{"formula": "TiCp(NMe2)3 adsorbed on bare C54-TiSi2(001)", "case": "intact molecule, surface coverage 0.64 nm^-2", "xc": "r2SCAN+rVV10", "remark": "the thin slab distorts; the surface is metastable, as it has a lower form", "Bader charge on the adsorbate (net, positive for electron loss) [e]": -0.16, "adsorbate-induced work-function shift, Δφ [eV]": -0.63}
{"formula": "atomic F on free-standing single-layer WS2", "case": "surface coverage 0.72 /nm²", "xc": "r2SCAN+rVV10", "Bader charge on the adsorbate (net, positive for electron loss) [e]": -0.53, "adsorption-induced vacuum level shift [eV]": 0.33, "absolute net spin population of the adsorbate from Hirshfeld analysis [Bohr magnetons]": 0.31}
{"formula": "SiHN(CH3)2 on Mo(110)", "xc": "rev-vdW-DF2", "Bader charge on the adsorbate (net) [e]": -0.30, "ΔΦ upon adsorption (1 adsorbate per 1.12 nm²) [eV]": -0.63, "ω_max of the adsorbate (harmonic) [cm⁻¹]": 3018}
{"formula": "atomic O adsorbed on β-Si3N4(0001) with 6.0 Cl and 6.0 NH per nm²", "case": "surface coverage 0.67 /nm²", "xc": "r2SCAN+rVV10", "remark": "at best metastable, as a reacted form is lower in r2SCAN+rVV10; a bond of the surface opens", "Bader charge on the adsorbate (net, positive for electron loss) [e]": -1.01, "adsorption-induced vacuum level shift [eV]": 0.08, "absolute net spin population of the adsorbate from Hirshfeld analysis [Bohr magnetons]": 0.00}
{"formula": "AlH(Me-amd)* on Ir(111)", "case": "Me-amd: N,N'-dimethylacetamidinate", "xc": "rev-vdW-DF2", "remark": "a bond is so stretched that an adsorbate may be little more than its pieces", "Bader charge on the adsorbate (net) [e]": 1.24, "ΔΦ upon adsorption (1 adsorbate per 1.03 nm²) [eV]": -1.78, "ω_max of the adsorbate (harmonic) [cm⁻¹]": 3052}
{"formula": "CCHCHCCHC adsorbed on Rh(111)", "xc": "rev-vdW-DF2", "Bader charge on the adsorbate (net) [e]": -0.79, "ΔΦ upon adsorption (1 adsorbate per 1.01 nm²) [eV]": -0.70, "ω_max of the adsorbate (harmonic) [cm⁻¹]": 3061}
{"formula": "NH2NH/Ru(0001) with 1.3 EtCp nm⁻² preadsorbed", "case": "surface cell area 1.59 nm²", "xc": "rev-vdW-DF2", "Bader charge on the adsorbate (net) [e]": -0.30, "ΔWF on adsorption [eV]": -0.42, "ω_max of the adsorbate (harmonic) [cm⁻¹]": 3349}
{"formula": "SiH4 adsorbed on TiN(111), with a full layer of NH in the places of the next N", "case": "coverage 1.08 per nm², intact", "xc": "r2SCAN+rVV10", "remark": "an idealized termination", "Bader charge on the adsorbate (net, positive for electron loss) [e]": 0.00, "adsorbate-induced work-function shift, Δφ [eV]": 0.05}
{"formula": "ZrCl4 adsorbed on bare In0.5Ga0.5As(110)", "case": "coverage 0.69 per nm², intact", "xc": "r2SCAN+rVV10", "remark": "the alloy is an ordered stand-in", "Bader charge on the adsorbate (net, positive for electron loss) [e]": -0.28, "adsorption-induced vacuum level shift [eV]": 0.39}
{"formula": "acetic acid adsorbed on bare monoclinic HfO2(001)", "case": "coverage 0.95 per nm², intact", "xc": "r2SCAN+rVV10", "remark": "the surface is metastable, as it has a lower form; at best metastable, as a reacted form is lower in r2SCAN+rVV10; a bond of the surface opens", "Bader charge on the adsorbate (net, positive for electron loss) [e]": -0.11, "adsorption-induced vacuum level shift [eV]": -0.31}
{"formula": "Al(C2H5)3 on the C2H5-modified CuAl2(001) slab (θ phase, aluminum termination, initial C2H5 surface density 6.2 per nm²)", "case": "surface cell area 1.46 nm²", "xc": "rev-vdW-DF2", "remark": "the surface itself rearranges", "Bader charge on the adsorbate (net) [e]": 0.00, "ΔWF on adsorption [eV]": 0.16, "ω_max of the adsorbate (harmonic) [cm⁻¹]": 2987}
{"formula": "Co(CH3CH(CH3)NCHCNCH(CH3)CH3)(iPr-dad) adsorbed on Co/Si-terminated CoSi(100)", "case": "iPr-dad: 1,4-diisopropyl-1,4-diazabutadiene", "xc": "rev-vdW-DF2", "Bader charge on the adsorbate (net) [e]": -1.91, "ΔΦ upon adsorption (1 adsorbate per 1.56 nm²) [eV]": -1.34, "ω_max of the adsorbate (harmonic) [cm⁻¹]": 3049}
{"formula": "SiMe2(NMe2)2 adsorbed on amorphous SiO2 with 4.1 Si-CH3 per nm²", "case": "coverage 0.69 per nm², intact", "xc": "r2SCAN+rVV10", "remark": "one small patch, and a learned potential made the glass", "Bader charge on the adsorbate (net, positive for electron loss) [e]": 0.02, "adsorption-induced vacuum level shift [eV]": 0.11}
{"formula": "Mo(NH3)Cl4* on the Mo/N-terminated β-Mo2N(001) surface", "xc": "rev-vdW-DF2", "Bader charge on the adsorbate (net) [e]": -1.11, "ΔΦ upon adsorption (1 adsorbate per 1.08 nm²) [eV]": -0.83, "ω_max of the adsorbate (harmonic) [cm⁻¹]": 3460}
{"formula": "HF adsorbed on bare anatase TiO2(101)", "case": "coverage 0.86 per nm², intact", "xc": "r2SCAN+rVV10", "Bader charge on the adsorbate (net, positive for electron loss) [e]": -0.02, "adsorption-induced vacuum level shift [eV]": 0.05}
{"formula": "BF3 on 4H-polytype SiC(0001) whose top Si atoms each carry one OH", "case": "intact molecule, surface coverage 1.02 nm^-2", "xc": "r2SCAN+rVV10", "remark": "an idealized termination", "Bader charge on the adsorbate (net, positive for electron loss) [e]": -0.05, "adsorption-induced vacuum level shift [eV]": 0.85}